DFT results

AlMe3 adsorbed on α-cristobalite SiO2(101) with 4.9 single silanols per nm² (adsorbed as the whole molecule, 0.61 per square nanometre) was studied in rev-vdW-DF2//r²SCAN+rVV10 (remark: the same calculation in r2SCAN+rVV10 missed its lab check), where its adsorption energy (against half a free Al2Me6 molecule) equals -0.52 eV. Within scalar-relativistic Hartree-Fock, an isolated pair of neutral Be and As atoms (lowest electronic state found, relative to the separate atoms) (remark: not checked against measurements) is found to have an interaction energy (1.4 Å apart) of 6.827 eV, an interaction energy (1.5 Å apart) of 4.258 eV, an interaction energy (1.6 Å apart) of 2.562 eV, an interaction energy (1.8 Å apart) of 0.238 eV and an interaction energy (2 Å apart) of -0.647 eV. Within ωB97M(2)//PBE0-D3(BJ), the gas-phase reaction Pt(dmap)2 → Pt(dmap) + dmap (dmap: 1-dimethylamino-2-propoxo) (remark: not checked against measurements; far from the other functionals) is found to have a bond dissociation enthalpy at 298 K of 552.0 kJ/mol. the fragmentation of gaseous IF4⁺ to IF3⁺ and a neutral F atom was studied in ωB97M-V//ωB97X-D3(BJ) (remark: not checked against measurements), where its dissociation energy at 0 K equals 3.24 eV. Within LAK with a full core hole on r²SCAN geometries, an O atom (neighbours Ga at 1.80 Å (which has 4 O), Zn at 1.88 Å (4 O), In at 2.17 Å (6 O)) in amorphous indium gallium zinc oxide with an atomic ratio of In:Ga:Zn = 2:1:1 (pristine structure from quench run 3, 1 eV line broadening, absolute energy scale set by the measured peak of ZnO) (remark: such values missed their lab check; a learned potential made the glass) is found to have an onset of the O K-edge absorption (where the cross-section reaches 0.25 Mb) of 531.76 eV, a centroid of the O K-edge absorption (over 528 to 548 eV) of 538.79 eV, a peak energy of the O K-edge absorption (1st of 3 peaks) of 533.2 eV, a peak energy of the O K-edge absorption (2nd of 3 peaks) of 535.7 eV and a peak energy of the O K-edge absorption (3rd of 3 peaks) of 537.4 eV. Within r²SCAN+rVV10, a shorted capacitor of polar (Pca21) Hf0.5Zr0.5O2 (001) between W(110) electrodes (8 cation planes thick, ordered alloy, bcc W strained to fit the film, abrupt single-domain model, polarization counted from cubic fluorite, with 1/2 O removed for each outermost cation at its top interface, at the bottom electrode) (remark: this method missed its lab check; includes any change in the interface's bonding) is found to have a change in the electron barrier on polarization switching (pointing away from the electrode minus toward it) of -0.39 eV, a change in the electron barrier on polarization switching (pointing away from the electrode minus toward it, scaled to a thick film) of -0.39 eV and an effective screening length of -0.032 Å. Within PBE0-D3(BJ)//ωB97X-D3(BJ), gaseous PH2(NEt2) (name: (diethylamino)phosphine) (remark: not checked against measurements) is found to have a vertical ionization energy of 8.30 eV and an adiabatic ionization energy of 7.45 eV. Within optB88-vdW//rev-vdW-DF2, the reaction Ni(dmap)2(g) + 2 SiH3Cl(g) → NiSi(s) + 2 CH3N(CH3)CH2C(CH3)O(g) + SiCl2(g) + 4 H2(g) (dmap: 1-dimethylamino-2-propoxide) (remark: this method missed its lab check, putting depositions too far uphill) is found to have an electronic reaction energy of 1.41 eV, a reaction free energy with each gas at 1 bar (200 °C) of -2.04 eV, a reaction free energy with each gas at 1 bar (300 °C) of -2.66 eV and a reaction free energy with each gas at 1 bar (400 °C) of -3.28 eV. Vacancy-assisted Al migration in Ti3SiC2 (titanium carbosilicide) (space group P6_3/mmc, hexagonal) (on the Si sublattice, in a pair with one Si vacancy) was studied in PBEsol on r²SCAN geometries (remark: the same calculation in r2SCAN missed its lab check), where its activation energy of diffusion at a fixed vacancy concentration equals 1.07 eV. Within DFT-HSE06, a stack of HfO2/SiO2 on Si(001) (model 2) (interface 3, the second interface of SiO2 with HfO2) (remark: one small model of the interface; this method missed its lab check) is found to have a valence band offset (VBM of amorphous SiO2 less that of amorphous HfO2) of -0.84 eV and a conduction band offset (CBM of amorphous HfO2 less that of amorphous SiO2) of -1.08 eV. Within HSE06 ΔSCF on r²SCAN geometries, the S-Ag pair (S_O–Ag_Zn) in zincite (zinc monoxide) (charge -1, atom: Zn with 3 O at 1.97 to 1.98 Å and 1 S at 2.22 Å, 2.2 Å from the defect) (remark: such values missed their lab check, which had only other elements) is found to have a core-level Zn 2p binding-energy shift (relative to the perfect crystal) of -0.32 eV. The reaction SiH4 → SiH3* + H* on H-capped germanium (100)-(2×1) surface, one H on each atom of the dimers (surface cell area 1.28 nm²) was studied in HSE06-D3(BJ)//r²SCAN+rVV10 (remark: r2SCAN+rVV10 missed its lab check on barriers), where its activation barrier (from the adsorbed state) equals 1.98 eV and its transition-state energy (relative to the separated reactants) equals 1.67 eV. An O atom (bonded to 2 In, 1 Ga and 1 Zn at 1.96 to 2.30 Å) in amorphous indium gallium zinc oxide with an atomic ratio of In:Ga:Zn = 2:2:1 (defect-free quenched configuration #5) was studied in HSE06 on r²SCAN geometries (remark: such values missed their lab check; a learned potential made the glass), where its quadrupole coupling C_Q of ¹⁷O equals 1.48 MHz. the reaction Rh(Me-amd)* + H* → Rh* + HMe-amd* on Al/Rh-terminated RhAl(110) (HMe-amd: N,N'-dimethylacetamidine, Me-amd: N,N'-dimethylacetamidinate) was studied in r²SCAN+rVV10//rev-vdW-DF2 (remark: this method puts whole depositions too far uphill), where its reaction energy (each species adsorbed separately) equals 0.50 eV. Within r²SCAN molecular dynamics, the recoil ejection of SiF from the surface of Si0.5Ge0.5(100)-(2×1), with one H on each dimer atom, then modified (H replaced by F: 3.3 per nm²) (T = 0 K, supercell area 1.22 nm², one trajectory following a 7.502 eV outward normal recoil of the whole SiF species, with its Si atom 1.52 Å deeper than the topmost atom and 3 Si–Ge bonds to the surface) is found to have a largest displacement in the slab (as the SiF comes clear) of 1.35 Å. Si on Hf's site in HfO2 (space group Pca21) was studied in DFT-HSE06 (remark: a charge may not be stable; the host's gap may be too narrow), where its transition level above valence band (0/-1) equals 4.96 eV, its transition level below conduction band (0/-1) equals 1.11 eV, its transition level above valence band (-1/-2) equals 5.07 eV and its transition level below conduction band (-1/-2) equals 1.00 eV.